First-principles data

Within GGA-PBEsol, the band of the symmetric N-C stretch of CH3 bonded to N (3 modes per cell) at the reacting site after the step Ge-O-H* + Hf(NMe2)4 → Ge-O-Hf(NMe2)3* + HNMe2 (earlier: GeCl4 binds at O-H and loses Cl as HCl, then H2O replaces the grafted group's Cl with OH, releasing HCl (three times)) on SiO2(101) (α-cristobalite, 4.9 single silanols/nm²) (1.6 nm² surface cell) (remark: such values missed their lab check in r2SCAN+rVV10; the product may have lower forms) is found to have an intensity-weighted centroid of the harmonic frequencies of 960 1/cm.